Computed values

Task: estimate the PBE result for Cd6S3TeSe2 (P31m).
Answer: D_calc 5.072 g/cm3, mean NN distance 2.614 Å, unit-cell edge length a 7.506 Å, c lattice constant 7.087 Å, mean bond length at the Se site for 4-fold coordination 2.661 Å and mean bond length at the Te site for 4-fold coordination 2.820 Å

Task: estimate the PBE result for Zn4Li4AsP3 (P-43m).
Answer: D_calc 3.881 g/cm3, mean NN distance 2.505 Å, unit-cell edge length a 5.804 Å, mean bond length at the P site for 8-fold coordination 2.503 Å and mean bond length at the As site for 8-fold coordination 2.545 Å

Q: What does r2SCAN give for KRb2AsCl6 (Fm-3m)?
A: The D_calc is 2.604 g/cm3, the mean NN distance is 2.800 Å, the unit-cell edge length a is 10.83 Å and the mean nearest-neighbour distance of Cl is 2.486 Å.

Q: What does LDA give for Li2N2S3O3 (C2)?
A: The D_calc is 2.459 g/cm3, the mean NN distance is 1.530 Å, the unit-cell edge length a is 9.205 Å, the lattice constant b is 5.114 Å, the c lattice constant is 6.201 Å and the angle β between the conventional lattice vectors a and c is 120.6 deg.

Q: What does PBE give for Sn4S5Te2Se (Cm)?
A: The D_calc is 4.867 g/cm3, the mean NN distance is 2.673 Å, the unit-cell edge length a is 13.62 Å, the lattice constant b is 7.460 Å, the c lattice constant is 8.013 Å and the angle β between the conventional lattice vectors a and c is 125.6 deg.

Q: What does PBEsol give for Ga2InScO6 (Cm)?
A: The D_calc is 5.432 g/cm3, the mean NN distance is 1.896 Å, the unit-cell edge length a is 12.92 Å, the lattice constant b is 3.198 Å, the c lattice constant is 5.985 Å and the angle β between the conventional lattice vectors a and c is 102.2 deg.

Q: What does PBEsol give for Sc2In2Se3Te3 (Imm2)?
A: The D_calc is 5.695 g/cm3, the mean NN distance is 2.746 Å, the unit-cell edge length a is 3.937 Å, the lattice constant b is 5.488 Å, the c lattice constant is 25.35 Å and the mean bond length at the Sc site for 6-fold coordination is 2.790 Å.

Q: What does PBE give for SnGe2Si5 (Pm)?
A: The D_calc is 3.673 g/cm3, the mean NN distance is 2.408 Å, the unit-cell edge length a is 5.669 Å, the lattice constant b is 4.015 Å, the c lattice constant is 8.032 Å and the angle β between the conventional lattice vectors a and c is 90.11 deg.

Task: estimate the PBE result for AuW (Pm-3m) (remark: doubtful).
Answer: D_calc 18.73 g/cm3

Task: estimate the LDA result for CsHF2 (I4/mcm).
Answer: D_calc 4.333 g/cm3, mean NN distance 1.600 Å, unit-cell edge length a 5.922 Å, c lattice constant 7.514 Å and mean bond length at the Cs site for 8-fold coordination 2.969 Å
Experiment gives it a density of 3.86 g/cm³ and a = 6.14, c = 7.84 Å (α, 313 K).

Task: estimate the PBE+D3(BJ) result for MoNbS4 (Pmmn).
Answer: D_calc 4.900 g/cm3, mean NN distance 2.415 Å, unit-cell edge length a 3.233 Å, lattice constant b 11.87 Å, c lattice constant 5.603 Å and mean bond length at the Nb site for 6-fold coordination 2.446 Å

Task: estimate the PBE result for InAlSc6N8 (Pm).
Answer: D_calc 4.779 g/cm3, mean NN distance 2.215 Å, unit-cell edge length a 5.496 Å, lattice constant b 3.186 Å, c lattice constant 10.54 Å and angle β between the conventional lattice vectors a and c 99.59 deg

Q: What does PBE give for Cr3Fe (Fm-3m) (remark: not the ground state)?
A: The D_calc is 7.692 g/cm3, the mean NN distance is 2.458 Å, the unit-cell edge length a is 5.677 Å, the mean bond length at the Cr site for 8-fold coordination is 2.458 Å and the mean bond length at the Fe site for 8-fold coordination is 2.458 Å.

Q: What does PBE give for Zn6Be4SeS3Te6 (Pm)?
A: The D_calc is 4.848 g/cm3, the mean NN distance is 2.370 Å, the unit-cell edge length a is 7.004 Å, the lattice constant b is 4.057 Å, the c lattice constant is 16.66 Å and the angle β between the conventional lattice vectors a and c is 98.00 deg.

Task: estimate the PBE result for AgHg3Li12 (Pm-3m).
Answer: D_calc 4.757 g/cm3, mean NN distance 2.810 Å, unit-cell edge length a 6.517 Å, mean bond length at the Hg site for 8-fold coordination 2.830 Å and mean bond length at the Ag site for 8-fold coordination 2.799 Å

Q: What does PBEsol give for Ga3AsPSb (P1)?
A: The D_calc is 5.140 g/cm3, the mean NN distance is 2.421 Å, the mean bond length at the As site for 4-fold coordination is 2.461 Å and the mean bond length at the P site for 4-fold coordination is 2.382 Å.